{"formula": "WHCl₄···AlH₂Cl product complex formed by gas-phase ligand exchange between WCl₅ and AlH₃", "case": "doublet", "xc": "r²SCAN-D4//ωB97X-D3(BJ) (ωB97X-V for some structures)", "remark": "not checked against measurements; strong spin-orbit coupling is left out", "enthalpy at 298 K relative to the separated reactants [kJ/mol]": -227.2}
{"formula": "monoclinic hafnium dioxide", "case": "ruthenium interstitial (Ruᵢ), net spin 1 μB at charge +3 and 2 μB at charge +2", "xc": "HSE", "remark": "a lower electronic state was found; the spin is unsure; such energies were too low in their lab check", "vertical emission energy if radiative (electron capture at charge +3) [eV]": 1.68, "vertical photoionization energy (electron release from charge +2) [eV]": 5.32}
{"formula": "*Ru(CH₂CHCHCH₂) → *Ru(CH₂CHCCH₂) + *H over Ru(101̄5)", "xc": "optB88-vdW//rev-vdW-DF2", "remark": "this method puts whole depositions too far uphill", "reaction energy (each species adsorbed separately) [eV]": 0.20}
{"formula": "antipolar orthorhombic (Pbca) Hf0.5Zr0.5O2 with Ce on 9.38% of the cation sites", "case": "stress-free, one quasi-random Zr15Hf14Ce3O64 cell", "xc": "HSE06 on r²SCAN+rVV10 geometries", "remark": "not checked against measurements", "highest filled level relative to the polar Pca21 phase's (aligned at the anions) [eV]": -0.11, "lowest empty level relative to the polar Pca21 phase's (aligned at the anions) [eV]": 0.01}
{"formula": "a-SiO₂ with a surface OH coverage of 4.1 per nm²", "case": "C6H6 adsorbed, 1.45 nm² cell", "xc": "transition-state theory on r²SCAN+rVV10", "remark": "not checked against measurements; one patch of a glass that a learned potential made; the slab has a lower form", "Arrhenius activation energy of molecular desorption (250 °C) [eV]": 0.55, "log10 of the prefactor of molecular desorption in s⁻¹ (250 °C)": 15.1, "log10 of the rate constant of molecular desorption in s⁻¹ (150 °C)": 8.5, "log10 of the rate constant of molecular desorption in s⁻¹ (250 °C)": 9.8, "log10 of the rate constant of molecular desorption in s⁻¹ (350 °C)": 10.6, "log10 of the rate constant of molecular desorption in s⁻¹ (450 °C)": 11.2}
{"formula": "Lu-doped wurtzite GaN with Lu on 8.33% of cation sites", "case": "(0001) film at +1% biaxial strain, one quasi-random Ga44Lu4N48 cell", "xc": "GGA-PBEsol", "remark": "the same calculation in HSE06 missed its lab check", "theoretical band gap (counting any defect levels) [eV]": 1.8}
{"formula": "amorphous Ga-Zn mixed oxide with a molar Ga-to-Zn ratio of 5:1", "case": "O vacancy (charge +1; the missing O was bonded to 2 Ga and 1 Zn; nearest metals Ga at 1.8 Å, Zn at 2.0 Å, Ga at 2.7 Å, Ga at 3.2 Å and Ga at 3.7 Å)", "xc": "r²SCAN", "remark": "not checked against measurements; a learned potential made the glass; this form is never the stable one in HSE06", "standard deviation of the whole ESR pattern from In, Ga and H hyperfine splittings [mT]": 104.1, "standard deviation of the whole ESR pattern from In, Ga and H hyperfine splittings (without the nucleus that adds most) [mT]": 2.9, "participation ratio of the spin (as a share of a cell of about 170 atoms)": 0.030}
{"formula": "bare W(110)", "case": "reaction LaCp3 → C15H14La* + H* (by C-H scission; LaCp3 = tris(cyclopentadienyl)lanthanum), 1.13 nm² cell", "xc": "rev-vdW-DF2//r²SCAN+rVV10", "remark": "r2SCAN+rVV10 missed its lab check on barriers; crowded by its periodic images; the adsorbed molecule has a nearly broken bond", "activation barrier (from the adsorbed state) [eV]": 0.17}
{"formula": "gaseous TiF4(thf)", "case": "name: tetrafluoro(tetrahydrofuran)titanium", "xc": "ωB97M-V//ωB97X-D3(BJ)", "remark": "not checked against measurements", "vertical ionization energy [eV]": 11.17, "adiabatic ionization energy (the cation is in loosely held pieces) [eV]": 9.75, "vertical electron affinity [eV]": 0.28, "adiabatic electron affinity [eV]": 1.33, "anion vertical detachment energy [eV]": 2.31}
{"formula": "the aqueous cleavage of the Si-N bond of Si(NH2)2F-NHSiH3 (a cluster model of silicon nitride) by NH3", "case": "3 further explicit waters, etchant at 1 mol/L, associative path", "xc": "r²SCAN-D4/SMD//B3LYP-D4", "remark": "this method missed its lab check", "Gibbs energy of the fourth intermediate relative to the separated reactants (adduct, 25 °C) [kJ/mol]": 57.3, "Gibbs energy of the fifth transition state relative to the separated reactants (H transfer, 25 °C) [kJ/mol]": 54.4, "Gibbs energy of the fifth intermediate relative to the separated reactants (adduct, 25 °C) [kJ/mol]": 57.3, "Gibbs energy of the sixth transition state relative to the separated reactants (Si-N breaks, 25 °C) [kJ/mol]": 66.7, "Gibbs energy of the product complex relative to the separated reactants (25 °C) [kJ/mol]": -0.1}
{"formula": "solution-phase reaction NH₂OH + Si(OH)(SiH₃)₃ → Si(OH)(ONH₂)(SiH₃)₂ + SiH₄ (solvent: water)", "case": "undissociated molecules at 1 mol/L in pure water, no explicit solvent", "xc": "ωB97M-V/C-PCM//B3LYP-D4", "remark": "checked against only a few measurements", "Gibbs energy of reaction at 25 °C [kJ/mol]": -93.4}
{"formula": "the third intermediate in the aqueous oxidation of the In-As bond of In(OH)2(H2O)-AsH2 (a cluster model of InAs) by H2O2 with H3O⁺", "case": "3 further explicit waters, etchant at 1 mol/L, its parts already together, multistep oxidation; at this point: with the bond whole and a new group other than water on the metal after the oxidant has split", "xc": "ωB97M-V/SMD//B3LYP-D4", "In-As Wiberg bond order (bond to the leaving group)": 0.62, "intrinsic atomic orbital charge on the central In [e]": 1.45, "intrinsic atomic orbital charge on the leaving As [e]": 0.81}